DFT results

Task: estimate the LC-ωPBE-D3(BJ)/SMD//B3LYP-D4 result for hydrolytic cleavage of the indium–phosphorus bond of the InP model compound InCl$_{2}$(H$_{2}$O)-PH$_{2}$ by H2O in an aqueous medium (hydrolysis in pure water, 3 additional explicit water molecules) (remark: this method missed its lab check; the change with temperature is unreliable; the metal has fewer neighbors than in many solids, so may react far more easily than its film; the metal may hold too few waters; ωB97M-V's barriers on metals are below measured ones).
Answer: per-bond log10 TST rate (rate in s⁻¹) in water alone at T = 80 °C 1.7 and per-bond log10 TST rate (rate in s⁻¹) in water alone at T = 160 °C 2.1

Task: estimate the DFT-r2SCAN result for an O atom (bonded to 2 In and 1 Ga; 3.74 Å from the defect) at an O vacancy holding one H (charge -1; as H on metal; the missing O was bonded to 2 In and 1 Ga; nearest metals Ga at 1.5 Å, In at 2.0 Å, In at 2.4 Å, Ga at 3.0 Å and Ga at 3.4 Å) in non-crystalline In-Ga oxide of metal composition In:Ga = 1:2 (remark: not checked against measurements; a learned potential made the glass; metals trap two of the electrons, and in HSE06 such forms are almost never as stable as charge +1; without the cell's charged background, about 0.2 eV higher per unit of positive charge; with the core hole its sign may differ).
Answer: O 1s binding energy shift without final-state effects, relative to the O average in the defect-free film -0.65 eV and initial-state O 1s core-level binding energy shift relative to the same atom in the defect-free structure -0.47 eV

Task: estimate the rev-vdW-DF2//r2SCAN+rVV10 result for the reaction Hf(NMe2)4 → HfC8H24N4(H)* (in which the surface's O-H bond parts, with what it took from the surface in brackets; Hf(NMe2)4 = tetrakis(dimethylamido)hafnium) at a full inhibitor layer of chlorotrimethylsilane (bound by SiMe3Cl + H* → SiC3H9* + HCl; 2.5 per nm²) on a-HfO$_{2}$ with a surface OH coverage of 6.7 per nm² (surface cell area 1.19 nm²) (remark: not checked against measurements; a product has no bond to the surface, and might desorb; one patch of a glass that a learned potential made).
Answer: final-state energy with products adsorbed, relative to reactants at infinite separation -0.51 eV

Q: What does r2SCAN+rVV10 give for anatase TiO2 with 1 La for Ti and 1 P for Ti in 8 formula units (lowest arrangement found, stress-free, space group P1, the ideal anatase cell's axes a ≤ b) (remark: this method missed its lab check; the anatase cell is probably only metastable; the anatase cell is partly reconstructed)?
A: The soft-mode frequency ω$_{s}$ in the a direction is 80 cm-1, the frequency of the b-polarised soft phonon is 221 cm-1, the soft phonon frequency for polarization along c is 221 cm-1, the proportion of the ionic dielectric response along a arising from the soft phonon is 0.12, the proportion of the ionic dielectric response along b arising from the soft phonon is 0.16 and the Δε$_{soft}$/ε$_{ion}$ along c is 0.10.

Q: What does rev-vdW-DF2 give for the step Co(CH$_{2}$CHCH$_{2}$)(CO)$_{3}$* + H* → Co(CO)$_{3}$* + CH$_{3}$CHCH$_{2}$* on CoSi$_{2}$(111) with Si termination (remark: this method missed its lab check; an adsorbed state has a lower form, perhaps behind a barrier; the path may rise further; a lower path, on which other bonds change too, may exist; only an estimate, as no saddle converged)?
A: The transition-state energy relative to the separately adsorbed reactants is 0.93 eV.

Task: estimate the optB88-vdW//r2SCAN+rVV10 result for the reaction [C5H7O2]* + MoCl5 → Cl* + [C5H7O2]MoCl4* at a full inhibitor layer of acetylacetone (enol) (bound by Hacac → C5H7O2* + ½ H2; 2.5 per nm²) on clean ruthenium (0001) surface (surface cell area 1.57 nm²) (remark: not checked against measurements).
Answer: final-state energy with products adsorbed, relative to reactants at infinite separation -2.19 eV

Q: What does rev-vdW-DF2 on r2SCAN+rVV10 geometries give for one Y atom on free-standing monolayer 1H-MoS2 with a vacancy of one Mo and three of its S neighbours (cut from the upper face) (remark: the same calculation in r2SCAN+rVV10 missed its lab check)?
A: The binding energy at the most stable site, relative to the free atom (positive = bound) is 6.54 eV, the relative energy of the permeation transition state (reference: isolated atom) is -5.81 eV, the relative energy of the deepest site (zero: adatom on pristine sheet) is -4.01 eV and the transition-state energy of through-layer migration, adatom on the pristine layer as reference is -3.27 eV.

Task: estimate the r2SCAN-D4//ωB97X-D3(BJ) result for the gas-phase dissociative electron attachment e⁻ + InCl2(OEt) → InCl2⁻ + OEt (remark: not checked against measurements; a structure keeps a stray imaginary mode).
Answer: thermochemical onset at 0 K -0.54 eV

Q: What does a collision-limit estimate on r2SCAN-D4//PBE0-D3(BJ) with Lindemann falloff give for the gas-phase reaction Mo(CO)6 → Mo(CO)5 + CO (remark: not checked against measurements)?
A: The log10 of the upper-bound rate coefficient in s⁻¹ (300 °C, 100 Pa N$_{2}$ buffer gas) is 3.2.

Task: estimate the PBE0-D3(BJ)/SMD//B3LYP-D4 with no outer waters result for the reaction [Ag(H$_{2}$O)$_{5}$]⁺ + C$_{2}$H$_{7}$NO ⇌ [Ag(C$_{2}$H$_{7}$NO)(H$_{2}$O)]⁺ + 4 H$_{2}$O in water (ligand, in any protonation state: ethanolamine) (remark: the same calculation in ωB97M-V/SMD missed its lab check; the method's mean absolute error on like measurements is 8.8 log units; a structure keeps a stray imaginary mode).
Answer: log stability constant (log₁₀ K) at 25 °C 9.4

Q: What does r2SCAN+rVV10 give for the reaction Mo(MeCp)(CO)2(NO) → Mo(MeCp)(CO)(NO)* + CO (Mo(MeCp)(CO)2(NO) = dicarbonyl(methylcyclopentadienyl)(nitrosyl)molybdenum) on AlN(0001) with a mixed 3:1 NH$_{2}$:NH$_{3}$ termination, one group on every top Al atom (surface cell area 1.00 nm²) (remark: this method missed its lab check on barriers; the polar slab has an unscreened field)?
A: The E$_{TS}$ − E$_{IS}$, with the adsorbed state as initial state (IS) is 1.71 eV and the E$_{TS}$ relative to the separated reactants is 1.01 eV.

Task: estimate the PBEsol on r2SCAN geometries result for an extra Mo atom in amorphous GeSe2 (charge +1, Fermi level at mid-gap, mean over cells' lowest sites) (remark: not checked against measurements; a learned potential made the glass; the guest binds to a flaw of the glass in some cells; the glass settled further in some cells).
Answer: solution energy with bulk molybdenum as the reference state 0.24 eV and solution energy (atomic Mo reference) -6.88 eV